Computed values

With PET-OMat-S (machine-learned potential), we obtain for a neutral In monovacancy (V_{In}) in monoclinic copper mercury indium selenide (CuHg2InSe4) in Cm, #8 (32-atom cell, from the pure elements) a formation energy of 2.51 eV.
Calculations on a neutral La monovacancy (V_{La}) in tetragonal lanthanum zinc aluminum silicide (LaZnAl2Si) in I4mm, #107 (25-atom cell, from the pure elements) with MACE-MPA-0 (machine-learned potential) yield a formation energy of 3.09 eV.
With r2SCAN+D3(BJ), we obtain for a neutral Ga monovacancy (V_{Ga}) (5-fold site) in tetragonal CaPtPdGa2 intermetallic in P4/nmm, #129 (30-atom cell, from the pure elements) a formation energy of 2.00 eV.
With r2SCAN, we obtain for a neutral Si vacancy (8-fold site) in TiCo6Si5 in P2/m (48-atom cell, from the pure elements) (remark: doubtful: it relaxed to a cell whose proportions differ from the given one's by over 8%) a formation energy of -0.06 eV.
Calculations on a neutral Co monovacancy (V_{Co}) in monoclinic actinium cobalt copper oxide (Ac2CoCuO6) in C2/m, #12 (40-atom cell, from the pure elements) with PBEsol yield a formation energy of 3.75 eV.
With MACE-MPA-0 (machine-learned potential), we obtain for a neutral B interstitial in MgLa2CBi in P4/mmm (40-atom cell, from the pure elements) a formation energy of 2.55 eV.
With PBEsol, we obtain for a neutral Y monovacancy (v_{Y}) (site 1 of 2) in tetragonal Y2VAsO8 in I-4m2, #119 (36-atom cell, from the pure elements) a formation energy of 15.99 eV.
With vdW-DF-cx, we obtain for a neutral Bi monovacancy (V_{Bi}) in monoclinic Y4BiAsTe2 in P2/m, #10 (32-atom cell, from the pure elements) (remark: doubtful: it includes the strain energy of another functional's geometry) a formation energy of 3.02 eV.